Calculations on osmium replacing silicon (Os_Si) in 4H-carborundum (4H polytype, charge +1, spin 1/2, on the quasi-cubic site of Si, about Cs symmetry, nucleus: Os with 4 C at 1.95 to 1.98 Å, part of the defect and with the most spin) with hybrid DFT (HSE06) (remark: transition-metal guests' couplings missed their lab check; much of the isotropic part may be the PAW potential's error; the PAW potential made test molecules' isotropic parts too large; the orbital term is left out, and may be large; the isotropic part lacks core polarization; in a test radical the isotropic part was over 25% off the all-electron value) yield a principal ¹⁸⁹Os hyperfine value (smallest in size) of -116 MHz, a principal ¹⁸⁹Os hyperfine value (middle in size) of -117 MHz and a principal ¹⁸⁹Os hyperfine value (largest in size) of -313 MHz.